V_O complex with 2 N replacing 2 neighboring O, near the a-Al2O3/a-InGa3Zn2O8 interface, 0.7 angstroms inside the Al2O3 (amorphous) from interface 1 by DFT (r2SCAN) (remark: one site in one model; the glass itself may hold the carrier; includes a wider rearrangement of the stack; the same calculation in HSE06 missed its lab check) -> (+2/0) charge transition level above the VBM of amorphous InGa3Zn2O8 1.14 eV
V_O–H complex near the a-HfO2/a-InGa3Zn2O8 interface, 0.2 angstroms inside the HfO2 (amorphous) from interface 1 by hybrid DFT (HSE06) (remark: one site in one model; one charge is only metastable; the glass itself may hold the carrier; the passivant doesn't stay bonded at the defect; its depth differs with its charge; this method missed its lab check) -> (+3/+1) charge transition level above the VBM of amorphous InGa3Zn2O8 3.76 eV